Simulation summary

tetragonal ditantalum silicide (Ta2Si) in No. 140, Si-site Pt (Pt_Si), on 1 of 8 sublattice sites / WC / density of states within about 0.4 eV of the Fermi energy 0.597 states/eV per atom
tetragonal Co2PtPdGe2 in No. 99, neutral antisite Co on the Pt sublattice (Co_Pt), simulation box of 24 atoms / DFT-r2SCAN / density of states within about 0.4 eV of the Fermi energy 0.541 states/eV per atom / spin polarisation near the Fermi level -56.67 % / total magnetic moment per cell 8.208 Bohr magnetons / highest spin magnetic moment among all atomic sites 1.501 Bohr magnetons
(11-20)-oriented hexagonal Co2La surface in No. 191, 5.8 Å slab / DFT-r2SCAN / WF 3.01 eV
orthorhombic AuPdLa2Mg4 in No. 38, neutral N in an interstitial position (N_i), 32-atom simulation cell, with respect to the elemental phases / TM (remark: doubtful: it includes the strain energy of another functional's geometry) / formation energy -1.36 eV
Bi2O2Se in C2/c, (100) surface, 16.5 Å film / BEEF-vdW / EA 3.13 eV
Ni5GaBi in P4/mmm / DFT (LDA) / density of states within about 0.4 eV of the Fermi energy 0.776 states/eV per atom
cubic gallium(III) antimonide, Ga-site Sc (Sc_Ga), on 1 of 16 sublattice sites / DFT-r2SCAN / unit-cell edge length a 6.166 Å / mean dopant–neighbour distance over the 4 closest atoms 2.814 Å / relative variation of the volume per atom 1.699 %
gamma-titanium monoaluminide / HSE12s / density of states within about 0.4 eV of the Fermi energy 0.579 states/eV per atom
tetragonal MgB2S4 in No. 87 / DFT-HSE06 / formation energy per atom -0.71 eV/atom
cubic aluminium antimonide (AlSb) in No. 216, Al-site Cr (Cr_Al), on 1 of 16 sublattice sites / DFT (LDA) (remark: doubtful) / substitutional energy 2.56 eV
monoclinic PdCoAs6 in No. 12, As-site Ge (Ge_As) (site 3 of 4), on 1 of 24 sublattice sites / DFT-r2SCAN / density of states within about 0.4 eV of the Fermi energy 0.341 states/eV per atom
hexagonal Mn3Ge in No. 194, Mn-site Na (Na_Mn), on 1 of 18 sublattice sites / DFT-HSE06 (remark: doubtful: it includes the strain energy of another functional's geometry) / substitutional energy -0.41 eV
CoC14N2H18O5 in Pm / rVV10 / highest spin magnetic moment among all atomic sites 2.497 Bohr magnetons
Au5Ag2In6Sb2 in P1, Ge substituting for In (site 4 of 6), 1 in 12 / MACE-MPA-0 (machine-learned potential) / substitutional energy 0.55 eV
Ni5GeAs2, (001) film, around 11 Å in thickness, indices relative to the ordered structure's axes, outermost As exchanged for Bi / DFT-r2SCAN / calculated band-gap energy 0.00 eV
orthorhombic Sn3Ge5C2 in No. 44, Ge-site Sb (Sb_Ge) (next to 2 Ge and 2 Sn), on 1 of 25 sublattice sites / optPBE-vdW / density of states within about 0.4 eV of the Fermi energy 0.205 states/eV per atom